{"formula": "Si3Ge (P-4m2) with B on 1.04% of the Si sites (3.8×10²⁰ cm⁻³)", "case": "ordered alloy, periodic array of neutral dopants, site beside 4 Si, at the undoped r2SCAN lattice, site symmetry -42m", "xc": "DFT (r2SCAN)", "remark": "not checked against measurements; another form is close in energy, and other methods may prefer it", "relative change in lattice parameter per unit dopant concentration [Å3]": -6.09, "theoretical bandgap variation arising from impurity-induced lattice strain alone [eV]": -0.018}